Q: What does DFT (r2SCAN) give for YGeS [I4/mmm]?
A: The formation energy is -1.54 eV per atom.

Q: What does r2SCAN+D3(BJ) give for ordered Sb2S1.5Se0.5Te [R3m]?
A: The formation energy is -0.22 eV per atom.